First-principles data

CoCrS₂I₂, nanosheet, at the lattice parameters of CoCrS₂Br₂ by optB88-vdW => density of states within about 0.2 eV of the Fermi level 0.393 states/eV per atom, spin polarisation near the Fermi level 15.70 %, largest spin moment on one atom 2.942 μB
hexagonal Ru₂Ni [P-62m] by TPSS => volume 12.6 Å³/atom